At the r²SCAN+rVV10 level, C7H7N2NdO8 in P-1 shows a N 2p orbital occupancy per atom of 3.5, an occupied N 2p band centre relative to the VBM of -4.00 eV, a H 1s orbital occupancy per atom of 0.5 and an occupied H 1s band centre relative to the VBM of -6.09 eV.
According to r²SCAN, Cu1 Ge2 La1 Pt1 in P4/nmm has a Cu 3d orbital occupancy per atom of 9.7, a centroid of the occupied Cu 3d PDOS (EF = 0) of -3.21 eV, a Ge 4s orbital occupancy per atom of 1.4, a centroid of the occupied Ge 4s PDOS (EF = 0) of -8.85 eV, a Ge 4p orbital occupancy per atom of 2.9 and a centroid of the occupied Ge 4p PDOS (EF = 0) of -3.31 eV.
According to r²SCAN+rVV10, P1 Rb1 Se6 in Pca21 has a Rb 4p orbital occupancy per atom of 6.0, an occupied Rb 4p band centre relative to the VBM of -10.22 eV, a P 3p orbital occupancy per atom of 3.0, a Se 4p orbital occupancy per atom of 4.3 and an occupied Se 4p band centre relative to the VBM of -2.36 eV.
At the r²SCAN level, Cd1 O7 P2 Sr1 in P21/c shows a Cd 4d orbital occupancy per atom of 9.9, an occupied Cd 4d band centre relative to the VBM of -6.03 eV, a P 3p orbital occupancy per atom of 1.1, an occupied P 3p band centre relative to the VBM of -5.04 eV, an O 2p orbital occupancy per atom of 5.1 and an occupied O 2p band centre relative to the VBM of -2.66 eV.
At the r²SCAN level, Ca2 Ga1 In1 in P4/mmm shows a Ga 4p orbital occupancy per atom of 2.7 and a centroid of the occupied Ga 4p PDOS (EF = 0) of -1.50 eV.
At the r²SCAN level, Zr6Tl2H in Fm-3m shows a H 1s orbital occupancy per atom of 1.1 and a centroid of the occupied H 1s PDOS (EF = 0) of -6.42 eV.
At the r²SCAN+rVV10 level, C10H10F2O6 in P-1 shows a F 2p orbital occupancy per atom of 5.3 and an occupied F 2p band centre relative to the VBM of -5.14 eV.
According to r²SCAN+rVV10, Bi3 Cl10 Te2 in P-1 has a Bi 6s orbital occupancy per atom of 2.0, an occupied Bi 6s band centre relative to the VBM of -9.64 eV, a Bi 6p orbital occupancy per atom of 1.8, a Te 5s orbital occupancy per atom of 1.9, an occupied Te 5s band centre relative to the VBM of -10.48 eV and a Te 5p orbital occupancy per atom of 3.7.
According to r²SCAN+rVV10, I3 Ni1 Sc3 in P21/m has a Ni 3d orbital occupancy per atom of 8.7, a centroid of the occupied Ni 3d PDOS (EF = 0) of -2.54 eV, a Sc 3d orbital occupancy per atom of 1.9, a centroid of the occupied Sc 3d PDOS (EF = 0) of -2.21 eV, an I 5p orbital occupancy per atom of 5.4 and a centroid of the occupied I 5p PDOS (EF = 0) of -4.64 eV.
According to r²SCAN, Ca1 Sn6 Sr1 in R-3m has a Sn 5s orbital occupancy per atom of 1.7, a centroid of the occupied Sn 5s PDOS (EF = 0) of -6.81 eV, a Sn 5p orbital occupancy per atom of 2.7 and a centroid of the occupied Sn 5p PDOS (EF = 0) of -2.70 eV.
According to r²SCAN+rVV10, Ce1 In1 Na2 Se4 in P2/m has a Ce 5d orbital occupancy per atom of 1.8, a Ce 4f orbital occupancy per atom of 1.2, a centroid of the occupied Ce 4f PDOS (EF = 0) of -0.35 eV, an In 5s orbital occupancy per atom of 1.0, a centroid of the occupied In 5s PDOS (EF = 0) of -6.49 eV and an In 5p orbital occupancy per atom of 1.5.
According to r²SCAN, Sc3NiPt2Sn3 in P-62m has a Sn 5s orbital occupancy per atom of 1.4, a centroid of the occupied Sn 5s PDOS (EF = 0) of -8.28 eV, a Sn 5p orbital occupancy per atom of 3.0 and a centroid of the occupied Sn 5p PDOS (EF = 0) of -3.63 eV.
According to r²SCAN, Al3 Ti2 Zn1 in Cmmm has a Ti 3d orbital occupancy per atom of 3.1, a centroid of the occupied Ti 3d PDOS (EF = 0) of -1.60 eV, a Zn 3d orbital occupancy per atom of 9.9, a centroid of the occupied Zn 3d PDOS (EF = 0) of -7.65 eV, an Al 3p orbital occupancy per atom of 2.5 and a centroid of the occupied Al 3p PDOS (EF = 0) of -3.44 eV.
According to r²SCAN, hafnium oxysulfate in C2/c has a Hf 5d orbital occupancy per atom of 1.7, an occupied Hf 5d band centre relative to the VBM of -3.31 eV, a S 3p orbital occupancy per atom of 1.2, an occupied S 3p band centre relative to the VBM of -7.02 eV, an O 2p orbital occupancy per atom of 4.9 and an occupied O 2p band centre relative to the VBM of -3.10 eV.
At the r²SCAN level, Bi1 C1 Na2 O7 P1 in P21/m shows a P 3p orbital occupancy per atom of 1.1, an occupied P 3p band centre relative to the VBM of -5.01 eV, an O 2p orbital occupancy per atom of 4.9 and an occupied O 2p band centre relative to the VBM of -2.91 eV.
At the r²SCAN level, LaMnS3 in Pnma shows a La 5d orbital occupancy per atom of 1.8, a La 4f orbital occupancy per atom of 0.2, a centroid of the occupied La 4f PDOS (EF = 0) of -2.22 eV, a Mn 3d orbital occupancy per atom of 5.2, a centroid of the occupied Mn 3d PDOS (EF = 0) of -3.50 eV and a S 3p orbital occupancy per atom of 4.7.
According to r²SCAN, Ag1 Co1 P1 Sr1 in P4/nmm has a Co 3d orbital occupancy per atom of 8.0, a centroid of the occupied Co 3d PDOS (EF = 0) of -2.21 eV, an Ag 4d orbital occupancy per atom of 9.9, a centroid of the occupied Ag 4d PDOS (EF = 0) of -4.79 eV, a P 3p orbital occupancy per atom of 4.1 and a centroid of the occupied P 3p PDOS (EF = 0) of -4.26 eV.
According to r²SCAN, Co1 Y4 Zn3 in P4/mmm has an Y 4d orbital occupancy per atom of 2.5, a centroid of the occupied Y 4d PDOS (EF = 0) of -1.70 eV, a Co 3d orbital occupancy per atom of 7.8, a centroid of the occupied Co 3d PDOS (EF = 0) of -1.84 eV, a Zn 3d orbital occupancy per atom of 9.9 and a centroid of the occupied Zn 3d PDOS (EF = 0) of -7.20 eV.
According to r²SCAN, O6 Sn1 Sr2 Zr1 in P21/c has a Zr 4d orbital occupancy per atom of 1.8, an occupied Zr 4d band centre relative to the VBM of -2.59 eV, a Sn 5s orbital occupancy per atom of 0.6, an occupied Sn 5s band centre relative to the VBM of -5.93 eV, a Sn 5p orbital occupancy per atom of 0.9 and an occupied Sn 5p band centre relative to the VBM of -3.45 eV.
At the r²SCAN level, Co1 Cu1 Ni1 S4 in Imma shows a S 3p orbital occupancy per atom of 4.6 and a centroid of the occupied S 3p PDOS (EF = 0) of -4.23 eV.
According to r²SCAN, Co1 Ir1 Sc1 Ti1 in F-43m has an Ir 5d orbital occupancy per atom of 8.0 and a centroid of the occupied Ir 5d PDOS (EF = 0) of -3.55 eV.
According to r²SCAN, Eu1 O6 V2 in C2/m has an O 2p orbital occupancy per atom of 4.8 and a centroid of the occupied O 2p PDOS (EF = 0) of -4.74 eV.
At the r²SCAN level, Ba1 Ga1 Ni1 Zn2 in P4/mmm shows a Ba 5p orbital occupancy per atom of 5.9, a centroid of the occupied Ba 5p PDOS (EF = 0) of -13.84 eV, a Ni 3d orbital occupancy per atom of 9.0, a centroid of the occupied Ni 3d PDOS (EF = 0) of -2.35 eV, a Zn 3d orbital occupancy per atom of 10 and a centroid of the occupied Zn 3d PDOS (EF = 0) of -7.37 eV.
At the r²SCAN level, Cr1 Mo2 Rh9 in P4/mmm shows a Mo 4d orbital occupancy per atom of 5.0, a centroid of the occupied Mo 4d PDOS (EF = 0) of -3.41 eV, a Cr 3d orbital occupancy per atom of 4.8, a centroid of the occupied Cr 3d PDOS (EF = 0) of -1.99 eV, a Rh 4d orbital occupancy per atom of 8.2 and a centroid of the occupied Rh 4d PDOS (EF = 0) of -3.18 eV.